Relaxed structures from a DFT study of (CH3)2NNH2 adsorbed on Mo(110) precovered with 5.3 I per nm²

They can include metastable forms and reference structures, such as a clean host or a free molecule. Learned potentials proposed many of the starting structures, and made any amorphous part.

A slab (C2H8I6Mo64N2), relaxed in rev-vdW-DF2 with the first 32 atoms held:
82
Lattice="10.9074 0 0 -3.6358 10.2836 0 0 0 25" pbc="T T F"
Mo 0 0 6
Mo 2.727 0 6
Mo 5.454 0 6
Mo 8.181 0 6
Mo -0.909 2.571 6
Mo 1.818 2.571 6
Mo 4.545 2.571 6
Mo 7.272 2.571 6
Mo -1.818 5.142 6
Mo 0.909 5.142 6
Mo 3.636 5.142 6
Mo 6.363 5.142 6
Mo -2.727 7.713 6
Mo 0 7.713 6
Mo 2.727 7.713 6
Mo 5.454 7.713 6
Mo 0.909 1.285 8.226
Mo 3.636 1.285 8.226
Mo 6.363 1.285 8.226
Mo 9.089 1.285 8.226
Mo 0 3.856 8.226
Mo 2.727 3.856 8.226
Mo 5.454 3.856 8.226
Mo 8.181 3.856 8.226
Mo -0.909 6.427 8.226
Mo 1.818 6.427 8.226
Mo 4.545 6.427 8.226
Mo 7.272 6.427 8.226
Mo -1.818 8.998 8.226
Mo 0.909 8.998 8.226
Mo 3.636 8.998 8.226
Mo 6.363 8.998 8.226
Mo 2.727 0.012 10.434
Mo 9.994 2.56 10.426
Mo 3.63 5.144 10.441
Mo 5.453 7.699 10.447
Mo 1.819 10.28 10.447
Mo 8.176 0.002 10.471
Mo 1.816 2.57 10.486
Mo 4.549 2.58 10.482
Mo 7.273 2.578 10.46
Mo 0.907 5.142 10.467
Mo 6.34 5.146 10.467
Mo -1.807 5.155 10.457
Mo -2.721 7.713 10.467
Mo -0.008 7.699 10.457
Mo 2.754 7.709 10.456
Mo 7.263 10.28 10.466
Mo 3.662 1.243 12.593
Mo 9.085 1.314 12.613
Mo 8.21 3.819 12.607
Mo -0.058 3.871 12.579
Mo 5.366 3.921 12.612
Mo 1.865 6.384 12.56
Mo 7.268 6.482 12.56
Mo -1.775 8.982 12.584
Mo 0.885 9.034 12.599
Mo 3.7 8.962 12.577
Mo 0.907 1.296 12.663
Mo 6.36 1.284 12.704
Mo 2.726 3.808 12.699
Mo -0.898 6.426 12.729
Mo 6.36 9.05 12.657
Mo 4.557 6.431 12.774
I 6.756 3.206 14.949
I 0.676 5.313 14.902
I 2.326 9.635 14.936
I 2.579 1.924 15.027
I -2.386 7.508 14.953
H 5.043 7.768 15.014
I 9.873 0.354 15.102
N 4.862 6.754 15.081
H 5.777 6.328 15.331
H 3.652 4.587 15.628
N 3.925 6.583 16.176
C 3.875 5.175 16.526
H 4.838 4.814 16.951
H 4.406 8.446 17.039
H 3.082 5.019 17.271
C 4.367 7.383 17.317
H 5.37 7.07 17.686
H 3.638 7.262 18.131

A slab (C2H8I6Mo64N2), relaxed in rev-vdW-DF2 with the first 32 atoms held:
82
Lattice="10.9074 0 0 -3.6358 10.2836 0 0 0 25" pbc="T T F"
Mo 0 0 6
Mo 2.727 0 6
Mo 5.454 0 6
Mo 8.181 0 6
Mo -0.909 2.571 6
Mo 1.818 2.571 6
Mo 4.545 2.571 6
Mo 7.272 2.571 6
Mo -1.818 5.142 6
Mo 0.909 5.142 6
Mo 3.636 5.142 6
Mo 6.363 5.142 6
Mo -2.727 7.713 6
Mo 0 7.713 6
Mo 2.727 7.713 6
Mo 5.454 7.713 6
Mo 0.909 1.285 8.226
Mo 3.636 1.285 8.226
Mo 6.363 1.285 8.226
Mo 9.089 1.285 8.226
Mo 0 3.856 8.226
Mo 2.727 3.856 8.226
Mo 5.454 3.856 8.226
Mo 8.181 3.856 8.226
Mo -0.909 6.427 8.226
Mo 1.818 6.427 8.226
Mo 4.545 6.427 8.226
Mo 7.272 6.427 8.226
Mo -1.818 8.998 8.226
Mo 0.909 8.998 8.226
Mo 3.636 8.998 8.226
Mo 6.363 8.998 8.226
Mo -0.904 2.578 10.423
Mo 0.007 7.717 10.442
Mo 5.45 7.714 10.442
Mo -0.92 10.277 10.43
Mo 0 0.003 10.482
Mo 5.464 0.014 10.454
Mo 8.179 0.001 10.464
Mo 1.817 2.584 10.464
Mo 4.545 2.57 10.469
Mo 7.261 2.557 10.458
Mo -1.817 5.138 10.466
Mo 0.908 5.143 10.476
Mo 3.646 5.147 10.451
Mo 6.355 5.165 10.465
Mo 2.739 7.689 10.46
Mo 8.176 7.706 10.479
Mo 0.883 1.274 12.634
Mo 3.656 1.253 12.575
Mo 9.05 1.331 12.583
Mo -0.013 3.831 12.628
Mo 8.23 3.836 12.604
Mo 5.399 3.864 12.568
Mo 1.858 6.386 12.581
Mo 7.183 6.485 12.62
Mo -1.771 8.978 12.6
Mo 0.865 9.009 12.596
Mo 3.694 8.98 12.553
Mo 6.366 1.278 12.725
Mo 2.676 3.844 12.674
Mo -0.911 6.433 12.694
Mo 6.411 9.008 12.686
Mo 4.559 6.399 12.776
I 7.919 0.165 14.92
I 4.834 2.349 14.925
I 8.365 5.414 14.919
H 3.598 5.346 15.035
I 0.777 7.519 14.971
I -2.775 9.856 15.014
N 4.169 6.204 15.083
I 1.162 3.564 15.154
H 3.497 6.956 15.344
H 6.182 7.691 15.577
N 5.115 5.997 16.166
C 5.731 7.273 16.486
H 4.993 8.002 16.891
H 3.941 4.497 17.07
H 6.517 7.114 17.236
C 4.41 5.458 17.327
H 3.624 6.15 17.702
H 5.142 5.284 18.128

A slab (C2H8I6Mo64N2), relaxed in rev-vdW-DF2 with the first 32 atoms held:
82
Lattice="10.9074 0 0 -3.6358 10.2836 0 0 0 25" pbc="T T F"
Mo 0 0 6
Mo 2.727 0 6
Mo 5.454 0 6
Mo 8.181 0 6
Mo -0.909 2.571 6
Mo 1.818 2.571 6
Mo 4.545 2.571 6
Mo 7.272 2.571 6
Mo -1.818 5.142 6
Mo 0.909 5.142 6
Mo 3.636 5.142 6
Mo 6.363 5.142 6
Mo -2.727 7.713 6
Mo 0 7.713 6
Mo 2.727 7.713 6
Mo 5.454 7.713 6
Mo 0.909 1.285 8.226
Mo 3.636 1.285 8.226
Mo 6.363 1.285 8.226
Mo 9.089 1.285 8.226
Mo 0 3.856 8.226
Mo 2.727 3.856 8.226
Mo 5.454 3.856 8.226
Mo 8.181 3.856 8.226
Mo -0.909 6.427 8.226
Mo 1.818 6.427 8.226
Mo 4.545 6.427 8.226
Mo 7.272 6.427 8.226
Mo -1.818 8.998 8.226
Mo 0.909 8.998 8.226
Mo 3.636 8.998 8.226
Mo 6.363 8.998 8.226
Mo -0.912 2.583 10.409
Mo 7.266 2.562 10.444
Mo 0.013 7.724 10.433
Mo 8.172 7.696 10.444
Mo 5.449 0.015 10.463
Mo 8.176 -0.001 10.454
Mo 1.819 2.569 10.484
Mo 4.54 2.579 10.475
Mo -1.805 5.136 10.464
Mo 0.913 5.128 10.469
Mo 3.645 5.151 10.456
Mo 6.355 5.161 10.473
Mo 2.735 7.693 10.475
Mo 5.457 7.714 10.469
Mo -0.91 10.28 10.451
Mo 7.267 10.282 10.471
Mo 0.842 1.319 12.576
Mo 6.38 1.266 12.604
Mo 9.062 1.323 12.608
Mo 8.244 3.812 12.576
Mo 2.71 3.877 12.644
Mo 5.388 3.863 12.613
Mo -0.912 6.437 12.579
Mo 1.838 6.441 12.626
Mo 7.218 6.464 12.641
Mo -1.804 8.971 12.604
Mo 0.905 8.998 12.61
Mo 3.663 9.011 12.601
Mo 6.405 8.963 12.632
Mo 3.632 1.252 12.716
Mo 0.026 3.857 12.685
Mo 4.6 6.379 12.778
I 1.901 0.196 14.935
I 8.632 5.414 14.876
I 5.042 10.096 14.922
I 5.28 2.271 14.971
H 3.734 5.424 15.084
N 4.396 6.216 15.1
I 1.325 7.89 15.121
I 1.414 3.942 15.185
H 3.827 7.024 15.428
H 6.555 7.56 15.649
N 5.388 5.879 16.113
C 6.08 7.09 16.521
H 4.178 4.37 16.957
H 5.389 7.822 16.996
H 6.859 6.823 17.248
C 4.71 5.28 17.265
H 3.985 5.979 17.736
H 5.472 5.002 18.007

A slab (C2H8I6Mo64N2), relaxed in rev-vdW-DF2 with the first 32 atoms held:
82
Lattice="10.9074 0 0 -3.6358 10.2836 0 0 0 25" pbc="T T F"
Mo 0 0 6
Mo 2.727 0 6
Mo 5.454 0 6
Mo 8.181 0 6
Mo -0.909 2.571 6
Mo 1.818 2.571 6
Mo 4.545 2.571 6
Mo 7.272 2.571 6
Mo -1.818 5.142 6
Mo 0.909 5.142 6
Mo 3.636 5.142 6
Mo 6.363 5.142 6
Mo -2.727 7.713 6
Mo 0 7.713 6
Mo 2.727 7.713 6
Mo 5.454 7.713 6
Mo 0.909 1.285 8.226
Mo 3.636 1.285 8.226
Mo 6.363 1.285 8.226
Mo 9.089 1.285 8.226
Mo 0 3.856 8.226
Mo 2.727 3.856 8.226
Mo 5.454 3.856 8.226
Mo 8.181 3.856 8.226
Mo -0.909 6.427 8.226
Mo 1.818 6.427 8.226
Mo 4.545 6.427 8.226
Mo 7.272 6.427 8.226
Mo -1.818 8.998 8.226
Mo 0.909 8.998 8.226
Mo 3.636 8.998 8.226
Mo 6.363 8.998 8.226
Mo 8.183 0.013 10.424
Mo 3.662 5.154 10.438
Mo 2.725 7.715 10.449
Mo 2.728 0.004 10.483
Mo 5.448 0.016 10.463
Mo 1.812 2.573 10.458
Mo 4.531 2.573 10.455
Mo 7.277 2.568 10.489
Mo 9.993 2.579 10.463
Mo -1.803 5.134 10.465
Mo 0.898 5.133 10.47
Mo 6.367 5.116 10.454
Mo -2.724 7.713 10.455
Mo -0.006 7.722 10.452
Mo 5.452 7.713 10.459
Mo 7.255 10.271 10.465
Mo 6.348 1.248 12.546
Mo 0.871 1.321 12.548
Mo 2.793 3.854 12.566
Mo -0.903 6.428 12.612
Mo 1.843 6.45 12.614
Mo 4.597 6.388 12.609
Mo 7.287 6.451 12.575
Mo 0.929 8.967 12.568
Mo 3.62 8.99 12.603
Mo 6.3 9.028 12.596
Mo 3.601 1.261 12.71
Mo 9.081 1.274 12.733
Mo 8.196 3.808 12.657
Mo 0.002 3.895 12.738
Mo 5.42 3.873 12.705
Mo -1.818 8.976 12.716
N 7.517 3.941 14.822
H 6.386 1.557 14.931
I 1.88 2.611 14.875
I 3.314 7.413 14.934
N 6.073 3.672 14.975
I 7.418 7.956 14.955
I -0.031 9.65 15.046
H 7.709 4.889 15.181
I -0.361 5.519 15.202
H 8.061 3.266 15.401
I 9.277 1.009 15.491
H 4.823 2.122 15.612
C 5.896 2.328 15.554
H 5.669 5.658 15.57
C 5.492 4.641 15.932
H 4.409 4.466 15.976
H 6.354 2.275 16.56
H 5.94 4.502 16.933
